Calculated properties

PBEsol on HSE06 geometries predicts that a chlorine atom occupying a carbon lattice site complexed with a vanadium atom occupying a silicon lattice site in 4H-silicon carbide (4H polytype, charge +2, spin 1, on the quasi-cubic site of C and the quasi-cubic site of Si, about C3v symmetry, nucleus: Cl with 3 Si at 2.29 Å and 1 V at 2.35 Å, part of the defect, 2.35 Å from the atom with the most spin) has a ³⁵Cl quadrupole coupling constant of 4.16 MHz and a spin density integrated over the atom's Voronoi cell of 0.057 electrons.